DFT results

derived from AFQMC on cohesion (with the RPA's size correction) predicts that SrCu₂GeS₄ (space group I4̄2m) has a cohesive energy gain due to electron correlation of 1.71 eV per atom. DFT (r2SCAN) gives Y₂Ni₇ (space group R3̄m) a mean atomic volume of 13.8 Å³/atom. r2SCAN+DMFT at 600 K, paramagnetic gives Y₅Mo₂O₁₂ (space group C2) a largest long-lived local moment along one axis in paramagnetic DMFT of 0.71 Bohr magnetons. DFT (r2SCAN) predicts that Y₃RhGe₂ (space group Pnma) (remark: the magnetic order is undecided) has a largest site-resolved magnetic moment of 0.05 Bohr magnetons, a magnetisation μ0M of 0.03 T and a Fermi-level spin polarization magnitude of 47 %.